| Formula | Symmetry | Method | Result |
|---|---|---|---|
| Ca₁₀InNb₅O₂₄ | P1, no. 1 | DFT-r2SCAN | electron effective mass for density of states calculations 3.6 m_0; effective DOS Nc (T = 300 K) 1.7e+20 cm⁻³; gap to the next-higher conduction band 0.17 eV; mh 11 m_0; m*_DOS,h 9.3 m_0; hole effective density of states (Nv) at 300 K 7.1e+20 cm⁻³ |
| Na₃VO₃S | R3c, no. 161 | DFT-r2SCAN | electron effective mass for density of states calculations 9.5 m_0; effective DOS Nc (T = 300 K) 7.4e+20 cm⁻³; gap to the next-higher conduction band 0.00 eV; mh 5.8 m_0; m*_DOS,h 12 m_0; hole effective density of states (Nv) at 300 K 1e+21 cm⁻³ |
| NbP2O7 | P21 | DFT-r2SCAN | electron effective mass for density of states calculations 3.2 m_0; effective DOS Nc (T = 300 K) 1.4e+20 cm⁻³; energy distance to the next-lowest conduction band with the same spin orientation 0.00 eV; E_CBM(opposite spin) − E_CBM 0.51 eV; mh 7.6 m_0; m*_DOS,h 3.8 m_0 |
| bromine trifluoride | Cmc2₁, no. 36 | r2SCAN+rVV10 | electron effective mass for density of states calculations 2.5 m_0; effective DOS Nc (T = 300 K) 1e+20 cm⁻³; gap to the next-higher conduction band 0.12 eV; mh 1.9 m_0; m*_DOS,h 1.9 m_0; hole effective density of states (Nv) at 300 K 6.4e+19 cm⁻³ |
| Ba₄MgGe₂N₆ | Fddd, no. 70 | DFT-r2SCAN | electron effective mass for density of states calculations 0.58 m_0; effective DOS Nc (T = 300 K) 1.1e+19 cm⁻³; gap to the next-higher conduction band 0.38 eV; mh 2.9 m_0; m*_DOS,h 6.0 m_0; hole effective density of states (Nv) at 300 K 3.7e+20 cm⁻³ |
| Na4Ho3TmSe8 | R-3m | r2SCAN+rVV10 | electron effective mass for density of states calculations 1.1 m_0; effective DOS Nc (T = 300 K) 2.9e+19 cm⁻³; gap to the next-higher conduction band 0.01 eV; mh 0.72 m_0; m*_DOS,h 1.4 m_0; hole effective density of states (Nv) at 300 K 4.3e+19 cm⁻³ |
| MnSn2I6 | P-31m | r2SCAN+U+rVV10 | electron effective mass for density of states calculations 0.86 m_0; effective DOS Nc (T = 300 K) 2e+19 cm⁻³; energy distance to the next-lowest conduction band with the same spin orientation 0.19 eV; mh 0.75 m_0; m*_DOS,h 0.79 m_0; hole effective density of states (Nv) at 300 K 1.8e+19 cm⁻³ |
| CsBe₂SbBr₈ | R-3, no. 148 | r2SCAN+rVV10 | electron effective mass for density of states calculations 5.9 m_0; effective DOS Nc (T = 300 K) 3.6e+20 cm⁻³; gap to the next-higher conduction band 0.00 eV; mh 3.0 m_0; m*_DOS,h 9.3 m_0; hole effective density of states (Nv) at 300 K 7.1e+20 cm⁻³ |
| Cd4ZnF10 | R-3m | DFT-r2SCAN | electron effective mass for density of states calculations 0.42 m_0; effective DOS Nc (T = 300 K) 6.9e+18 cm⁻³; gap to the next-higher conduction band 0.95 eV; mh 10 m_0; m*_DOS,h 15 m_0; hole effective density of states (Nv) at 300 K 1.5e+21 cm⁻³ |
| Ba₂CeSbO₆ | C2/m, no. 12 | r2SCAN+U | electron effective mass for density of states calculations 1.5 m_0; effective DOS Nc (T = 300 K) 4.4e+19 cm⁻³; energy distance to the next-lowest conduction band with the same spin orientation 0.44 eV; E_CBM(opposite spin) − E_CBM 0.03 eV; m*_DOS,h 37 m_0; hole effective density of states (Nv) at 300 K 5.5e+21 cm⁻³ |
| C₁₂H₁₂N₂O₂S₂Zn | Fdd2, no. 43 | r2SCAN+rVV10 | electron effective mass for density of states calculations 6.5 m_0; effective DOS Nc (T = 300 K) 4.1e+20 cm⁻³; gap to the next-higher conduction band 0.00 eV; mh 6.0 m_0; m*_DOS,h 10 m_0; hole effective density of states (Nv) at 300 K 8.1e+20 cm⁻³ |
| K₂VF₅·H₂O | C2/c, no. 15 | r2SCAN+U | electron effective mass for density of states calculations 19 m_0; effective DOS Nc (T = 300 K) 2.1e+21 cm⁻³; energy distance to the next-lowest conduction band with the same spin orientation 0.00 eV; E_CBM(opposite spin) − E_CBM 1.25 eV; m*_DOS,h 17 m_0; hole effective density of states (Nv) at 300 K 1.7e+21 cm⁻³ |
| CsNpO₂(CO₃) | P6₃/mmc, no. 194 | DFT-r2SCAN | electron effective mass for density of states calculations 22 m_0; effective DOS Nc (T = 300 K) 2.7e+21 cm⁻³; energy distance to the next-lowest conduction band with the same spin orientation 0.00 eV; m*_DOS,h 27 m_0; hole effective density of states (Nv) at 300 K 3.5e+21 cm⁻³; separation of the two highest valence bands in the VBM spin channel 0.00 eV |
| BaLaAuTe₃ | Pnma, no. 62 | r2SCAN+rVV10 | electron effective mass for density of states calculations 1.1 m_0; effective DOS Nc (T = 300 K) 3e+19 cm⁻³; gap to the next-higher conduction band 0.00 eV; mh 0.48 m_0; m*_DOS,h 0.55 m_0; hole effective density of states (Nv) at 300 K 1e+19 cm⁻³ |
| C₇H₈ClNO₆ | P-1, no. 2 | r2SCAN+rVV10 | electron effective mass for density of states calculations 3.6 m_0; effective DOS Nc (T = 300 K) 1.7e+20 cm⁻³; gap to the next-higher conduction band 0.01 eV; mh 7.0 m_0; m*_DOS,h 6.6 m_0; hole effective density of states (Nv) at 300 K 4.3e+20 cm⁻³ |
| strontium tellurate | Pbcn, no. 60 | DFT-r2SCAN | electron effective mass for density of states calculations 0.56 m_0; effective DOS Nc (T = 300 K) 1.1e+19 cm⁻³; gap to the next-higher conduction band 0.53 eV; mh 3.6 m_0; m*_DOS,h 6.2 m_0; hole effective density of states (Nv) at 300 K 3.9e+20 cm⁻³ |